[HSE06 with spin–orbit coupling] In3AlSb4 in I-42m: intrinsic a-axis conductivity per unit relaxation time (σa/τ) at T = 600 K = 0.0050 ×10¹⁸ per Ω m s, intrinsic a-axis conductivity per unit relaxation time (σa/τ) at T = 900 K = 0.072 ×10¹⁸ per Ω m s, intrinsic electrical conductivity in the c direction divided by the relaxation time at 600 K = 0.0047 ×10¹⁸ per Ω m s, intrinsic electrical conductivity in the c direction divided by the relaxation time at 900 K = 0.066 ×10¹⁸ per Ω m s
[r²SCAN+U] spodiosite-type Ca2CrO4Cl: √⟨u_a²⟩ of Cl at 298 K = 0.126 angstrom, rms displacement of Cl along the b axis at 298 K = 0.136 angstrom, √⟨u_c²⟩ of Cl at 298 K = 0.104 angstrom, √⟨u_a²⟩ of O at 298 K = 0.094 angstrom, rms displacement of O along the b axis at 298 K = 0.093 angstrom, √⟨u_c²⟩ of O at 298 K = 0.098 angstrom
[r²SCAN with spin–orbit coupling] Ba2YInSe5 in Cmc2_1, holes: (S²σ/τ)_max at room temperature = 4.7 ×10¹⁰ W/(m K² s), (S²σ/τ)_max at T = 600 K = 12 ×10¹⁰ W/(m K² s), (S²σ/τ)_max at T = 900 K = 17 ×10¹⁰ W/(m K² s)
[r²SCAN] BaNi2Ge in Pmmn: relative change in cell parameter a (%) for a relative volume change of 1% = 0.21, per cent change in b-axis length for a unit-cell volume change of 1 per cent = 0.31, Δc/c (%) per 1% ΔV/V = 0.48
[r²SCAN+rVV10] Ca3AsP in P2_1/c, 600 K: lattice thermal conductivity κL in the a direction = 1.4 W m-1 K-1, LTC along the b-axis = 1.1 W m-1 K-1, c-axis lattice thermal conductivity = 1.4 W m-1 K-1
[r²SCAN] half-Heusler ScPdBi in F-43m: first moment of the normalized scandium partial phonon density of states = 188 cm-1, first moment of the normalized palladium partial phonon density of states = 128 cm-1, first moment of the normalized bismuth partial phonon density of states = 99 cm-1
[r²SCAN] Mo2RuB2 in Pnnm, Mo 3d core level, reference: molybdenum, in space group 229: BE relative to EF = 227.98 eV, core-level shift = 0.08 eV, core-level shift in the initial-state approximation = 0.23 eV, final-state screening contribution to the chemical shift = -0.15 eV
[HSE06 with spin–orbit coupling] Ba2CaB6O12 in R-3, electrons: Seebeck coefficient (1e+18 cm⁻³ doping, 900 K) = -564 μV K⁻¹, Seebeck coefficient (1e+19 cm⁻³ doping, 900 K) = -367 μV K⁻¹, Seebeck coefficient (1e+20 cm⁻³ doping, 900 K) = -181 μV K⁻¹
[HSE06 with spin–orbit coupling] ScInTe3 in Cmc2_1, electrons: Seebeck coefficient (1e+18 cm⁻³ doping, 300 K) = -544 μV K⁻¹, Seebeck coefficient (1e+19 cm⁻³ doping, 300 K) = -346 μV K⁻¹, Seebeck coefficient (1e+20 cm⁻³ doping, 300 K) = -149 μV K⁻¹, Seebeck coefficient (1e+21 cm⁻³ doping, 300 K) = -31 μV K⁻¹
[HSE06 with spin–orbit coupling] Ba6BiP3 in P2_1/m: undoped Seebeck coefficient α at 600 K (scattering rate ∝ DOS) = -138 μV K⁻¹, undoped Seebeck coefficient α at 900 K (scattering rate ∝ DOS) = 63 μV K⁻¹
[r²SCAN+rVV10 and r²SCAN] Ga2Te2Se in Cc (remark: signs depend on the cell's orientation): d11 coefficient = 4.1 pC/N, d12 coefficient = -0.8 pC/N, d13 coefficient = -0.1 pC/N, d15 coefficient = 7.1 pC/N, d24 coefficient = 5.9 pC/N, d26 coefficient = 3.7 pC/N
[r²SCAN+U and HSE06] Y2MnCrO6 in P2_1/c: wavenumber ν̃ of the most intense IR line = 457 cm-1, intensity of the strongest IR band = 1419 km/mol, summed IR intensity ΣI_IR = 8991 km/mol, highest LO frequency of the IR-active modes = 712 cm-1
[r²SCAN+rVV10] Ba2SeS in Pmmn, at 300 K: frequency at 50% cumulative lattice thermal conductivity for 100 nm grains = 57 cm-1, frequency at 90% cumulative lattice thermal conductivity for 100 nm grains = 100 cm-1
[HSE06 with spin–orbit coupling] Ba2GeTe2S2 in P21/m: S (undoped, highest-σ direction, 900 K) = -718 μV K⁻¹, undoped Seebeck coefficient along the second-best conducting direction at 900 K = 533 μV K⁻¹, 900 K undoped thermopower along the axis of third-highest σ = 112 μV K⁻¹
[r²SCAN+U and HSE06] MnF4 in I4_1/a: highest LO frequency of the IR-active modes = 789 cm-1
[r²SCAN] HfPN3 in C2/c: mass-specific isochoric heat capacity at 298 K = 0.310 J g⁻¹ K⁻¹
[r²SCAN] ZnCN2 in I-42d, 300 K: median free path of the heat carriers = 45 nm, median phonon group velocity (heat-carrying modes) = 2.4 km s⁻¹, median lifetime of heat-carrying phonons = 18 ps
[r²SCAN+rVV10] CsLiBr2 in P4/nmm: mean Cs on-site force constant = 27 N/m, mean Li on-site force constant = 30 N/m, mean Br on-site force constant = 37 N/m
[HSE06 with spin–orbit coupling] Ag2ZrTeO6 in R-3, electrons: maximum power factor per unit relaxation time (PF/τ) for Seebeck magnitudes ≥ 100 μV/K at room temperature = 7.8 ×10¹⁰ W/(m K² s)
[r²SCAN] FeGa2Se4 in P-42m, 600 K: κL = 5.1 W m-1 K-1, kL (no isotope scattering) = 5.2 W m-1 K-1, κ_lat (grain size 100 nm) = 3.2 W m-1 K-1, lattice thermal diffusivity (D_lat) = 3.1 mm²/s, isochoric heat capacity per unit volume = 1.68 MJ/(m³ K), Cv-weighted anharmonic phonon linewidth as % of frequency = 1.6
[r²SCAN] LiGaCl4 in P21/c: mean Li on-site force constant = 21 N/m, mean Ga on-site force constant = 242 N/m, mean Cl on-site force constant = 88 N/m
[r²SCAN+rVV10] Sn3GeTe4 in R3m: theoretical SOC-corrected minimum direct gap = 0.08 eV
[r²SCAN] davemaoite (CaSiO3) in Pm-3m: theoretical E_gap = 4.89 eV
[PBEsol+U] Mg3VO4 in Cmmm: highest LO frequency of the IR-active modes = 679 cm-1